DFT results

[r²SCAN] AcGe2 (space group No. 141): shear modulus G = 20 GPa, Young's modulus E = 55 GPa
[r²SCAN] CuBa2Si (space group No. 38): shear modulus G = 14 GPa, Young's modulus E = 37 GPa
[r²SCAN] Sr4Ge3O10 (space group No. 139): shear modulus G = 104 GPa, Young's modulus E = 258 GPa
[r²SCAN+rVV10] colquiriite LiCAF: shear modulus G = 40 GPa, Young's modulus E = 102 GPa [measured: Young's modulus = 110 GPa (single crystal)]